K4Y3ScSe8 in R-3m / r²SCAN with spin–orbit coupling / spin splitting of the valence band 0.00 meV / spin-splitting parameter α of the valence band 0.00 eV Å / spin-splitting energy ΔE (CB) 0.00 meV / conduction-band spin-splitting coefficient α 0.00 eV Å
Sr₂ZnScO₅ in Cmc2₁ / HSE06 / largest sphere-integrated O moment magnitude 0.42 μB
Fe6AlGe in P4/mmm / r2SCAN / interband contribution to ε2 at 3 eV 15 / interband contribution to ε2 at 5 eV 7.2
LaAcInN₃ in P2₁/m / r2SCAN / mean atomic volume 17 A^3/atom
SnNbF₇ in P2₁/m / r²SCAN+rVV10 / effective mass mn* for electrons 4° away from [10−1] 3.7 m_e / me*[010] 11 m_e / effective mass mn* for electrons 22° away from [101] 19 m_e
KMgMnCl5 in C2/c / r²SCAN+U+rVV10 / spacing between the uppermost valence band and the next one of like spin 0.00 eV
KBa₂PaS₅ in Immm / r²SCAN+rVV10 / electron mass parallel to the a-axis 2.0 m_e / c-axis electron effective mass 8.0 m_e / me*[010] 12 m_e
MnCo₃P₄ in Pm / r2SCAN / ΔHf -0.5 eV atom⁻¹
Mn₂RhSe₄ in Cm / r2SCAN / mean atoms-in-molecules (AIM) charge on Mn 1.16 e / mean atoms-in-molecules (AIM) charge on Rh 0.36 e / mean atoms-in-molecules (AIM) charge on Se -0.67 e
Y₄GaC₂S in P-6m2 / r2SCAN / magnetic moment at the Ga site 0.08 μB
Rb₂UBr₅ in Pnma / r²SCAN+U / net spin moment 0.4 μB/atom
SrNb₂O₃(PO₄)₂ in R-3m / HSE06 / theoretical energy gap 3.4 eV
TaNi₂Ru in I4/mmm / r2SCAN / interband contribution to ε2 at 3 eV 29 / interband contribution to ε2 at 5 eV 11
NaIn₃S₅ in Pbam / r²SCAN with spin–orbit coupling / electronic band gap at the r2SCAN+SOC level 1.77 eV
Na₃CdSbSe₄ in P2₁/c / HSE06 / theoretical energy gap 2.6 eV
Au₅In in Cmmm / r2SCAN / Au 5d projected DOS at the Fermi level (states/eV per Au atom) 0.088 / In 5s projected DOS at the Fermi level (states/eV per In atom) 0.14 / In 5p projected DOS at the Fermi level (states/eV per In atom) 0.41